Computed values

Crystal  Symmetry  Case  Functional  Result  experimental value
Sr2CuO2I2  -  sheet  DFT (PBE)  lattice parameter a 4.064 Å; vertical height h between the lowest and highest atoms 6.903 Å  -
antifluorite Li2Te  Fm-3m  -  DFT (PBE)  lattice parameter a 6.522 Å; crystallographic density Dx 3.388 g/cm^3; average nearest-neighbor distance 2.824 Å; minimum atomic pair distance r_min 2.824 Å  a = 6.5 Å (fluorite, X-ray diffraction), density 3.39 g/cm³ (fluorite, X-ray)
Cd₂CaP₂  P-3m1, trigonal  Ca-site K, 1 out of 6  DFT (PBEsol)  lattice parameter a 4.260 Å; c-axis lattice parameter 7.008 Å; doped-site bond distance d_avg, averaged over the 6 nearest neighbours 3.078 Å; ΔV/V (per-atom volumes) 1.511 %  -
chalcopyrite InAgSe₂  -  -  DFT (PBE)  lattice parameter a 6.195 Å; c-axis lattice parameter 12.07 Å; crystallographic density Dx 5.458 g/cm^3; average nearest-neighbor distance 2.653 Å; average bond length from Ag to its 4 closest atoms 2.673 Å  a = 6.102, c = 11.69 Å (chalcopyrite, 298 K), density 5.81 g/cm³ (chalcopyrite, X-ray)